First-principles data

Hf2Ti2N4SO (Amm2)
functional: SevenNet-0 (machine-learned potential)
remark: doubtful: the cell and its end members may not have kept one structure
energy of mixing from HfTiN2O and HfTiN2S in the I4mm structure: 56.88 meV/atom